| Crystal | System | Functional | Remark | Surface energy (mean of both faces, relative to the crystal and free H2O at 0 K) [J m⁻²] |
|---|---|---|---|---|
| a free-standing (101) film of 5 cation layers cut from tetragonal (P42/nmc) Hf0.5Zr0.5O2 | indexed on a 3.6 × 3.6 × 5.2 Å cell, Hf and Zr in alternate planes, with 5 H2O taken up on each face per 45 Å² cell | one-shot HSE06 on r²SCAN+rVV10 orbitals and geometries | the same calculation in r2SCAN+rVV10 missed its lab check; it may have no barrier to the lower form; only metastable | -0.38 |